Q: What does PBEsol give for TaW3Ag (space group Cm) (-1% uniaxial strain along [001])?
A: The energy relative to the unstrained cell is 1.961 meV/atom and the uniaxial stress, positive in tension is -3.776 GPa.